monoclinic Hf₀.₅Zr₀.₅O₂ (P21/c) alloyed with Sc and P at 6.25% and 6.25% of the metal sites, respectively, fully relaxed, single Hf₁₄Zr₁₄Sc₂P₂O₆₄ SQS
functional: r2SCAN
remark: not checked against measurements
shortest axis of the pseudocubic unit cell: 5.138 Å
second-longest pseudocubic lattice parameter: 5.178 Å
longest pseudocubic lattice parameter: 5.356 Å

thulium-doped HfO₂, monoclinic P21/c polymorph, 6.25% cation-site substitution, 1.56% of O sites vacant as compensation, fully relaxed, single Hf₃₀Tm₂O₆₃ SQS
functional: LDA
remark: not checked against measurements
shortest axis of the pseudocubic unit cell: 5.067 Å
second-longest pseudocubic lattice parameter: 5.153 Å
longest pseudocubic lattice parameter: 5.228 Å

holmium-doped HfO₂, monoclinic P21/c polymorph, 18.8% cation-site substitution, 4.69% of O sites vacant as compensation, fully relaxed, single Hf₂₆Ho₆O₆₁ SQS
functional: HSE06
remark: not checked against measurements
shortest axis of the pseudocubic unit cell: 5.199 Å
second-longest pseudocubic lattice parameter: 5.208 Å
longest pseudocubic lattice parameter: 5.340 Å

antipolar orthorhombic (Pbca) ZrO2 with Ca on 6.25% of the cation sites and compensating vacancies on 3.12% of the O sites, clamped to the polar phase's (111) plane at 0% biaxial strain, in its own lowest orientation, one quasi-random Zr30Ca2O62 cell
functional: r2SCAN
remark: not checked against measurements
shortest axis of the pseudocubic unit cell: 5.062 Å
second-longest pseudocubic lattice parameter: 5.143 Å
longest pseudocubic lattice parameter: 5.273 Å

antipolar orthorhombic Hf₀.₅Zr₀.₅O₂ (space group Pbca) with an anion-site C fraction of 1.56% and a compensating O-site vacancy fraction of 1.56%, fully relaxed, single Hf₁₆Zr₁₆CO₆₂ SQS
functional: r2SCAN
remark: not checked against measurements
shortest axis of the pseudocubic unit cell: 5.033 Å
second-longest pseudocubic lattice parameter: 5.102 Å
longest pseudocubic lattice parameter: 5.251 Å

monoclinic HfO₂ (P21/c) alloyed with Ca and W at 3.12% and 3.12% of the metal sites, respectively, fully relaxed, single Hf₃₀CaWO₆₄ SQS
functional: LDA
remark: not checked against measurements
shortest axis of the pseudocubic unit cell: 5.053 Å
second-longest pseudocubic lattice parameter: 5.144 Å
longest pseudocubic lattice parameter: 5.210 Å

polar o-HfO₂ with 12.5% of the cations replaced by Ti, Hf₂₈Ti₄O₆₄ SQS supercell, one configuration, matched to the polar phase's (111) plane at +2% biaxial strain, own lowest-energy orientation
functional: LDA
remark: not checked against measurements
shortest axis of the pseudocubic unit cell: 4.968 Å
second-longest pseudocubic lattice parameter: 5.000 Å
longest pseudocubic lattice parameter: 5.220 Å

antipolar Pbca phase of Hf₀.₅Zr₀.₅O₂, Hf₁₆Zr₁₆O₆₄ SQS supercell, one configuration, matched to the polar phase's (011) plane at 0% biaxial strain, own lowest-energy orientation
functional: PBEsol
remark: not checked against measurements
shortest axis of the pseudocubic unit cell: 5.008 Å
second-longest pseudocubic lattice parameter: 5.061 Å
longest pseudocubic lattice parameter: 5.242 Å

silicon and titanium co-doped tetragonal-phase ZrO₂ (P42/nmc), at 3.12% and 3.12% of cation sites, respectively, fully relaxed, single Zr₃₀SiTiO₆₄ SQS
functional: r2SCAN+rVV10
remark: not checked against measurements
shortest axis of the pseudocubic unit cell: 5.068 Å
second-longest pseudocubic lattice parameter: 5.071 Å
longest pseudocubic lattice parameter: 5.209 Å

P21/c-phase Hf₀.₅Zr₀.₅O₂ with 6.25% of the cation sites taken by La and 3.12% of the anion sites taken by H, fully relaxed, single Hf₁₅Zr₁₅La₂O₆₂H₂ SQS
functional: r2SCAN
remark: not checked against measurements
shortest axis of the pseudocubic unit cell: 5.163 Å
second-longest pseudocubic lattice parameter: 5.234 Å
longest pseudocubic lattice parameter: 5.327 Å

Ca:HfO₂ in the antipolar Pbca phase, 6.25 cation% Ca, with compensating V_O on 3.12% of O sites, Hf₃₀Ca₂O₆₂ SQS supercell, one configuration, matched to the polar phase's (001) plane at +2% biaxial strain, own lowest-energy orientation
functional: PBEsol
remark: not checked against measurements
shortest axis of the pseudocubic unit cell: 4.929 Å
second-longest pseudocubic lattice parameter: 5.122 Å
longest pseudocubic lattice parameter: 5.343 Å

gadolinium-doped ZrO₂ in the polar Pca2_1 phase, Gd on 12.5% of cation sites with compensating V_O on 3.12% of O sites, Zr₂₈Gd₄O₆₂ SQS supercell, one configuration, matched to the polar phase's (111) plane at +2% biaxial strain, own lowest-energy orientation
functional: r2SCAN
remark: not checked against measurements; the best-oriented polar phase is strongly distorted
shortest axis of the pseudocubic unit cell: 5.169 Å
second-longest pseudocubic lattice parameter: 5.208 Å
longest pseudocubic lattice parameter: 5.346 Å